{"formula": "low quartz (SiO2)", "case": "Al_Si–H_i, net spin 1 μB at charge -1 and 0 μB at charge -2", "xc": "HISS", "remark": "one charge is never the lowest (negative U); the pair isn't bound at some charges; such values missed their lab check", "vertical excitation energy from the defect level to the CBM, initial charge state -2 [eV]": 5.12, "Eem for hole capture at q = -2 (vertical, if radiative) [eV]": 3.85}
{"formula": "Si", "case": "Zn_Si–O_i, net spin 1 μB at charge -1 and 0 μB at charge -2", "xc": "DD-r2SCAN", "remark": "the pair isn't bound at some charges; such values missed their lab check", "vertical excitation energy from the defect level to the CBM, initial charge state -2 [eV]": 0.52, "Eem for hole capture at q = -2 (vertical, if radiative) [eV]": 0.63}
{"formula": "GaAs", "case": "B_Ga–Vac_As, net spin 1 μB at charge 0 and 0 μB at charge -1, in a metastable form at charge 0", "xc": "HSE06", "remark": "the same atoms are lower as another defect; a lower electronic state was found; the pair isn't bound at some charges; such energies were too low in their lab check", "vertical excitation energy from the defect level to the CBM, initial charge state -1 [eV]": 0.80, "Eem for hole capture at q = -1 (vertical, if radiative) [eV]": 0.55}
{"formula": "bixbyite In2O3", "case": "Se_O, net spin 0 μB at charge +2 and 1 μB at charge +1", "xc": "HSE06", "remark": "one charge is never the lowest (negative U); such energies were too low in their lab check", "vertical excitation energy from the defect level to the CBM, initial charge state +1 [eV]": 2.43}
{"formula": "β-Ga2O3", "sg": "C2/m", "case": "Na_Ga, on the Ga site with 6 O neighbours at a mean 2.00 Å, net spin 2 μB at charge +2 and 1 μB at charge +1", "xc": "HISS", "remark": "the host also self-traps holes; such values missed their lab check", "vertical excitation energy from the VBM to the defect level, initial charge state +2 [eV]": 2.47}
{"formula": "ordered Hf0.5Zr0.5O2", "sg": "Pc", "case": "Mg_Hf–Vac_O, on the O site with 2 Hf + 1 Zr neighbours at a mean 2.11 Å, net spin 0 μB at charge +2 and 1 μB at charge +1", "xc": "HISS", "remark": "a lower electronic state was found; one charge is never the lowest (negative U); the host also self-traps holes; such values missed their lab check", "vertical excitation energy from the VBM to the defect level, initial charge state +2 [eV]": 6.28}
{"formula": "cubic Y2O3", "case": "Ni_Y, on the Y site with 6 O neighbours at a mean 2.28 Å, net spin 1 μB at charge -2 and 0 μB at charge -3, in a metastable form at charge -3", "xc": "r2SCAN", "remark": "it has rearranged away from the named sites; a lower electronic state was found; such energies were too low in their lab check", "vertical excitation energy from the defect level to the CBM, initial charge state -3 [eV]": 1.52}
{"formula": "m-HfO2", "case": "Ba_Hf–Ta_Hf, net spin 0 μB at charge +1 and 1 μB at charge 0", "xc": "HSE06", "remark": "one charge is never the lowest (negative U); the host also self-traps holes; such energies were too low in their lab check", "vertical excitation energy from the VBM to the defect level, initial charge state +1 [eV]": 5.48}
{"formula": "α-Al2O3", "case": "Ni_i, net spin 0 μB at charge 0 and 1 μB at charge -1", "xc": "HSE06", "remark": "one charge is never the lowest (negative U); such energies were too low in their lab check", "vertical excitation energy from the defect level to the CBM, initial charge state -1 [eV]": 1.75, "Eem for hole capture at q = -1 (vertical, if radiative) [eV]": 6.37}